Computed values

| formula | symmetry | system | method | bond distance r_Hf–O (bond with the largest elongation, shear strain 0%) [Å] | bond distance r_Hf–O (bond with the largest elongation, shear strain 1.4%) [Å] | bond distance r_Hf–O (bond with the largest elongation, shear strain 3.5%) [Å] | bond distance r_Hf–O (bond with the largest elongation, shear strain 5.2%) [Å] | bond distance r_Hf–O (bond with the largest elongation, shear strain 6.1%) [Å] | bond distance r_Hf–O (bond with the largest elongation, shear strain 7%) [Å] |
|---|---|---|---|---|---|---|---|---|---|
| orthorhombic HfO2 | Pca2_1, orthorhombic | polar orthorhombic structure with a > c > b, (001) plane sheared in the [100] direction, all other stresses relaxed to zero | r²SCAN | 2.235 | 2.253 | 2.290 | 2.331 | 2.361 | 2.399 |